compound	space group	method	remark	C11 [GPa]	C12 [GPa]	C13 [GPa]	C33 [GPa]	C44 [GPa]
rhombohedral AgCu3S2	No. 166	PET-OMAD-S (machine-learned potential)	-	-9.52	214.0	61.95	85.92	-21.84
rhombohedral BiN3W	No. 161	r2SCAN	doubtful: the cell is unstable against strain in DFT	313.6	134.6	52.70	180.9	-308.0
rhombohedral As2S3	No. 167	MACE-MPA-0 (machine-learned potential)	-	16.27	22.40	2.70	29.65	-4.69
trigonal Au7Si2	No. 164	PET-OMat-S (machine-learned potential)	-	122.4	149.1	102.8	108.0	-0.81